Calculated properties

Crystal  Space group  System  Method  Remark  Result
interstitial Ru in amorphous MgAl2O4  -  charge state q = +3, electron chemical potential at midgap, average over the cells' most stable sites  PBEsol on r2SCAN geometries  not checked against measurements; a learned potential made the glass  solution energy (against bulk Ru) 5.11 eV; solution energy (against a free Ru atom) -2.66 eV
interstitial Pt in amorphous Ru37Ta37N26  -  optimized from starting points in the largest free-volume pockets, avg. over sites  PBEsol on r2SCAN geometries  not checked against measurements; a learned potential made the glass  solution energy (against bulk Pt) 0.11 eV
interstitial Rh in amorphous Al3O3N  -  charge state q = +1, electron chemical potential at midgap, average over the cells' most stable sites  r2SCAN+rVV10 on r2SCAN geometries  not checked against measurements; a learned potential made the glass  solution energy (against bulk Rh) 2.66 eV; solution energy (against a free Rh atom) -3.13 eV
an extra Au atom in amorphous ZrB2  -  relaxed from the largest voids, mean over sites  RPBE on r2SCAN geometries  not checked against measurements; a learned potential made the glass  solution energy (against bulk Au) 0.94 eV
NiSi2  Fm-3m  Na on Si's site, rich limits set by the pure elements or spontaneous vacancies, ignoring other compounds  RPBE on r2SCAN geometries  not checked against measurements  solution energy (Ni-rich, Na from bulk Na) 0.80 eV; solution energy (Si-rich, Na from bulk Na) 1.27 eV
interstitial Ir in amorphous TiO2  -  charge state q = +2, electron chemical potential at midgap, average over the cells' most stable sites  DFT (r2SCAN)  not checked against measurements; a learned potential made the glass  solution energy (against bulk Ir) 1.08 eV; solution energy (against a free Ir atom) -6.02 eV
Al1 C1 Ta2  #194  Li replacing Al (Li_{Al})  PBEsol on r2SCAN geometries  not checked against measurements  solution energy (against bulk Li and bulk Al) 1.21 eV
N1 Ta1  #189  I interstitial defect (I_{i}), energetically most favorable site, gaseous I2 as the I reservoir  r2SCAN+rVV10 on rescaled r2SCAN geometries  not checked against measurements; the small cell strains the interstitial, raising its energy  solution energy (without zero-point energy) 12.65 eV; solution energy (with zero-point energy from r2SCAN) 12.69 eV